DFT results

the gas-phase oxidative addition NiCl2 + SiH2Cl2 → Ni(SiH2Cl)Cl3 by ωB97X-D3(BJ) => Ni Hirshfeld charge (first reactant) 0.41 e, bond distance d(Si–Cl) (reactant 2, reacting bond) 2.04 Å, second-reactant Mayer bond order for the Si–Cl bond that undergoes reaction 1.18, Hirshfeld charge of the silicon atom in the second reactant 0.35 e